## clean W(110) vs. amorphous SiO2 with 4.1 OH/nm², initial uptake of HfCl4 after the inhibitor 1,2,4-triazole (100 Pa; a full layer wherever it stays), precursor pressure at the surface 10 Pa
transition-state theory on optB88-vdW//r2SCAN+rVV10 (no better than guessing on published processes) results
remark: r2SCAN+rVV10 missed its lab check on sticking probabilities; first steps on ideal surfaces, not a film's selectivity; one patch of a glass that a learned potential made; the slab has a lower form; this approach missed its lab check on selectivity; uptake on W(110) may be too high
log10 of the relative uptake rate on W(110) versus SiO2 at 150 °C: 0.0
log10 of the relative uptake rate on W(110) versus SiO2 at 250 °C: -0.1